Calculated properties

InAl4AsSb4 [R3m], -1.5% uniaxial strain along [11-20]; r2SCAN; energy difference ΔE with respect to the unstrained lattice: 1.727 meV per atom; σ (uniaxial, tension positive): -1.275 GPa